Simulation summary

Au1 P1 Rb1 (P4/nmm, No. 129) by r2SCAN+rVV10 → density 5.41 g/cm³, energy above competing phases 173 meV/atom, cohesive energy 3.10 eV/atom, states at Fermi level 0.15 per eV per atom
NaNbI2Cl6 (P-1) by HSE06 → calculated least direct gap 1.72 eV
Al3 Co1 Li4 O8 (R-3m, No. 166) by HSE06 → calculated band gap 4.8 eV
Be1 F6 Ni1 (R-3, No. 148) by HSE06 → volume 9 Å³ per atom
Cd2 K2 P1 Sn1 (P4mm, No. 99) by phonons alone in r2SCAN, at 300 K → mean free path of electrons at 300 K in r2SCAN 12.1 nm
Bi1 K2 Pd1 (Cmcm, No. 63) by r2SCAN+rVV10 → volume 32 Å³ per atom
Mn1 P1 Si1 (C2/m, No. 12) by r2SCAN → formation energy -0.3 eV per atom
Be1 Pt1 Si1 (Pnma, No. 62), wavelength: 633, thickness: 10 by PBE, from the optical spectrum → plasma energy of the free electrons 3.22 eV